{"formula": "CuHgAs", "sg": "P63mc", "xc": "HSEsol", "remark": "doubtful: it relaxed to a cell whose proportions differ from the given one's by over 8%", "computed VBM–CBM gap [eV]": 0.00}
{"formula": "Si5C3", "sg": "Amm2, No. 38", "case": "at 12 GPa", "xc": "PBEsol", "DOS within ~0.2 eV of E_F [states/eV per atom]": 0.276}
{"formula": "SrZrAs2O8", "sg": "C2/m, No. 12", "case": "at 8 GPa", "xc": "r2SCAN", "longest center-to-vertex distance in the Zr coordination polyhedron [Å]": 2.093, "volume change [%]": -12.85}
{"formula": "Ca3Au2", "sg": "P-3m1", "xc": "r2SCAN", "DOS within ~0.2 eV of E_F [states/eV per atom]": 0.678, "ħω_p (directional average) [eV]": 3.506, "free-carrier plasma energy in the ab plane [eV]": 3.342, "ħω_p,c [eV]": 3.813, "product of resistivity and electron mean free path, averaged over directions [10⁻¹⁶ Ω m²]": 20.73, "basal-plane ρλ [10⁻¹⁶ Ω m²]": 22.71}